Simulation summary

bare (0001)-oriented ruthenium surface, ordered monolayer of the carboxylic acid C12H24O3 (R-COOH → RCOO* + ½ H2, R = 11-hydroxyundecyl), 4.54 × 10¹⁴ molecules/cm², 2 per cell by optB88-vdW on rev-vdW-DF2 geometries (remark: not checked against measurements) => reaction energy per molecule (from the uncoated surface and the gas, negative if favourable) -2.73 eV
bare α-Al₂O₃(0001) slab, ordered monolayer of C6H6O (R-OH → RO* + H*, R = phenyl, H* on a surface anion), 2.56 × 10¹⁴ molecules/cm², 1 per cell by rev-vdW-DF2 (remark: not checked against measurements) => reaction energy per molecule (from the uncoated surface and the gas, negative if favourable) -2.21 eV, reaction energy per area (from the uncoated surface and the gas, negative if favourable) -5.6 eV/nm²
bare Mo(110), ordered monolayer of the thiol C6H6S (R-SH → RS* + ½ H2, R = phenyl), 4.77 molecules per nm², 2 per cell by rev-vdW-DF2 (remark: not checked against measurements) => reaction energy per molecule (from the uncoated surface and the gas, negative if favourable) -2.79 eV, reaction energy per area (from the uncoated surface and the gas, negative if favourable) -13.3 eV/nm², work function of the uncoated surface 4.84 eV
bare (0001)-oriented cobalt surface, ordered monolayer of the sulfonic acid C18H38O3S (R-SO3H → RSO3* + ½ H2, R = octadecyl), 3.81 × 10¹⁴ molecules/cm², 1 per cell by rev-vdW-DF2 (remark: not checked against measurements) => reaction energy per molecule (from the uncoated surface and the gas, negative if favourable) -2.61 eV, reaction energy per area (from the uncoated surface and the gas, negative if favourable) -9.9 eV/nm², work function of the uncoated surface 5.22 eV
bare (111)-oriented silver surface, ordered monolayer of the carboxylic acid C13H26O2 (R-COOH → RCOO* + ½ H2, R = dodecyl), 5.56 × 10¹⁴ molecules/cm², 2 per cell by r2SCAN+rVV10 on rev-vdW-DF2 geometries (remark: not checked against measurements) => reaction energy per molecule (from the uncoated surface and the gas, negative if favourable) -1.47 eV, work function of the uncoated surface 4.53 eV
bare Cu2O(111), ordered monolayer of the sulfonic acid C6H6O3S (R-SO3H → RSO3* + H*, R = phenyl, H* on a surface anion), 4.84 molecules per nm², 3 per cell by r2SCAN+rVV10 on rev-vdW-DF2 geometries (remark: not checked against measurements; a non-stoichiometric surface may be more stable; not every molecule is bonded to the surface; protons moved, so the layer isn't quite the equation's product; includes a rearrangement of the surface) => reaction energy per molecule (from the uncoated surface and the gas, negative if favourable) -1.99 eV
bare (100)-oriented copper surface, ordered monolayer of the thiol C11H24OS (R-SH → RS* + ½ H2, R = 11-hydroxyundecyl), 4.51 × 10¹⁴ molecules/cm², 2 per cell by optB88-vdW on rev-vdW-DF2 geometries (remark: not checked against measurements; without the metal adatoms that real thiolates bind) => reaction energy per molecule (from the uncoated surface and the gas, negative if favourable) -2.70 eV
bare (110)-oriented tungsten surface, ordered monolayer of the carboxylic acid C13H26O2 (R-COOH → RCOO* + ½ H2, R = dodecyl), 4.04 × 10¹⁴ molecules/cm², 2 per cell by rev-vdW-DF2 (remark: not checked against measurements) => reaction energy per molecule (from the uncoated surface and the gas, negative if favourable) -3.07 eV, reaction energy per area (from the uncoated surface and the gas, negative if favourable) -12.4 eV/nm², work function of the uncoated surface 5.12 eV
bare monoclinic WO3(001), ordered monolayer of the thiol C11H24S (R-SH → RS* + H*, R = undecyl, H* on a surface anion), 1.84 molecules per nm², 1 per cell by optB88-vdW on rev-vdW-DF2 geometries (remark: not checked against measurements; protons moved, so the layer isn't quite the equation's product) => reaction energy per molecule (from the uncoated surface and the gas, negative if favourable) -2.09 eV
unmodified TiN (100) surface, ordered monolayer of the phosphonic acid C12H27O3P (R-PO(OH)2 → RPO3* + H2, R = dodecyl), 4.48 × 10¹⁴ molecules/cm², 2 per cell by optB88-vdW on rev-vdW-DF2 geometries (remark: not checked against measurements) => reaction energy per molecule (from the uncoated surface and the gas, negative if favourable) -4.14 eV
bare monoclinic HfO2(-111), ordered monolayer of the thiol C12H23F3S (R-SH → RS* + H*, R = 12,12,12-trifluorododecyl, H* on a surface anion), 4.58 molecules per nm², 2 per cell by r2SCAN+rVV10 on rev-vdW-DF2 geometries (remark: not checked against measurements; protons moved, so the layer isn't quite the equation's product) => reaction energy per molecule (from the uncoated surface and the gas, negative if favourable) -2.11 eV
anatase-type TiO₂ with a clean exposed (101) plane, ordered monolayer of the phosphonic acid C2H7O3P (R-PO(OH)2 → RPO3H* + H*, R = ethyl, H* on a surface anion), 2.58 × 10¹⁴ molecules/cm², 1 per cell by r2SCAN+rVV10 on rev-vdW-DF2 geometries (remark: not checked against measurements) => reaction energy per molecule (from the uncoated surface and the gas, negative if favourable) -2.63 eV